Calculated properties

monoclinic Al2SnGeO7 (space group Cm)
functional: SG4
mean electron effective mass: 0.34 electron masses

monoclinic C2H6N4Se2 (space group P21/c), (001)-plane biaxial strain: +1.5%, cell clamped out of plane
functional: rVV10
mean electron effective mass: 3.05 electron masses

orthorhombic Ba3SrPb2O8 (space group Amm2)
functional: r²SCAN
mean electron effective mass: 0.45 electron masses

rhombohedral KMg4As3 (space group R-3m), using the KMg4Sb3 cell parameters
functional: MS2
mean electron effective mass: 0.12 electron masses

rhombohedral MgCd2Zn4Te7 (space group R3m), -0.75% equibiaxial strain in (0001)
functional: r²SCAN
mean electron effective mass: 0.12 electron masses

monoclinic Y3Lu3Ta2O14 (space group C2), +2.4% shear deformation between [010] and [001]
functional: r²SCAN+rVV10
mean electron effective mass: 1.18 electron masses

AlInSi2S6 (space group P312)
functional: rev-vdW-DF2
mean electron effective mass: 0.22 electron masses

monoclinic Ta3NbO10 (space group Cm), (001)-plane biaxial strain: +1.6%, cell clamped out of plane
functional: GGA-PBEsol
remark: doubtful
mean electron effective mass: 0.42 electron masses

tetragonal Al4SnSb2Se (space group I-42m), using the Ga4SnSb2Se cell parameters
functional: SCAN+rVV10
remark: doubtful
mean electron effective mass: 0.18 electron masses

rhombohedral Ga2Al2BP5 (space group R3m), using the Ga2Al2BAs5 cell parameters
functional: GGA-PBEsol
mean electron effective mass: 0.14 electron masses

triclinic Hg3GeO4 (space group P1), -1.5% equibiaxial strain in (100)
functional: r²SCAN+D3(BJ)
mean electron effective mass: 0.56 electron masses

trigonal La3YLu2O9 (space group P3m1), -3% equibiaxial strain in (10-10)
functional: GGA-PBEsol
mean electron effective mass: 1.64 electron masses

Y3NbO7 (space group Cmcm)
functional: r²SCAN
remark: doubtful
mean electron effective mass: 1.92 electron masses

YVS4 (space group I41/a)
functional: TASK
mean electron effective mass: 1.55 electron masses

monoclinic Ca2SOCl2 (space group C2)
functional: DFT-LDA
remark: doubtful
mean electron effective mass: 0.62 electron masses

monoclinic ScGa3Al3N7 (space group Cm), -4.5% uniaxial deformation along [010], cell otherwise fixed
functional: r²SCAN
remark: doubtful
mean electron effective mass: 0.32 electron masses

Ca2AsI (space group P3m1), +2.25% shear strain between [0001] and [1-100]
functional: GGA-PBEsol
remark: doubtful
mean electron effective mass: 0.73 electron masses

monoclinic Li4Pb2S5O (space group Cm)
functional: r²SCAN
mean electron effective mass: 0.30 electron masses

tetragonal Mg2CdZn2S5 (space group I-4m2)
functional: LMBJ
mean electron effective mass: 0.31 electron masses

Lu6TeO12 (space group R-3)
functional: SOGGA11
mean electron effective mass: 0.71 electron masses

orthorhombic aluminium titanate (Al2TiO5) (space group Pnnm)
functional: MS2
mean electron effective mass: 2.13 electron masses

tetragonal Rb3TcO4 (space group I-42m), +2% strain applied along the [100] axis
functional: WC
mean electron effective mass: 1.49 electron masses

orthorhombic K3NbO2SeS (space group Cmc21)
functional: r²SCAN
mean electron effective mass: 1.24 electron masses

monoclinic C5FeO5 (space group C2/c), P = 4 GPa
functional: rVV10
mean electron effective mass: 4.58 electron masses

tetragonal NaCaIrH6 (space group P4/nmm), -0.8% equibiaxial strain in (001)
functional: MS-B86bl
mean electron effective mass: 0.57 electron masses

ZrFe2Ge (space group Fm-3m)
functional: r²SCAN
remark: doubtful
mean electron effective mass: 1.10 electron masses

triclinic C2F6Hg2O6Se2 (space group P-1), P = 1.5 GPa
functional: rVV10
mean electron effective mass: 0.87 electron masses

monoclinic caesium bismuth telluride (CsBi4Te6) (space group C2/m), +1% equibiaxial strain in (100)
functional: GGA-PBEsol
mean electron effective mass: 0.16 electron masses

hexagonal ScInS2 (space group P63/mmc), -0.5% equibiaxial strain in (10-10)
functional: GGA-PBEsol
remark: doubtful: the gap is so narrow that the bands may be inverted
mean electron effective mass: 0.37 electron masses

orthorhombic lithium metatantalate (LiTaO3) (space group Cmmm)
functional: N12-SX
mean electron effective mass: 0.53 electron masses

MgZn3Se4 (space group P3m1)
functional: vdW-DF-cx
mean electron effective mass: 0.11 electron masses

trigonal BiGaTeO6 (space group P312)
functional: GGA-PBEsol
mean electron effective mass: 0.51 electron masses